Calculated properties

When the [TiCl4···C6H5OH]‡ transition state on the gas-phase pathway to Ti(OC6H5)Cl3 + HCl (singlet path; second reactant: a molecular model of a phenolic hydroxyl; surface modeled: an oxidised carbon mask, or a resist) is calculated with ωB97X-D3(BJ), the absolute value of the imaginary frequency is 887 cm⁻¹ and the sum of Hirshfeld atomic charges Σq over the fragment from reactant 1 is -0.08 e.